First-principles data

r2SCAN run on Cu3Al4 (100) in C2/m, 4.3 Å slab finished: surface energy γ = 1.11 J m⁻²
PET-OMat-S (machine-learned potential) run on CoNi2Al3 (010) in P21/m, 8.0 Å slab finished: surface energy γ = 1.66 J m⁻²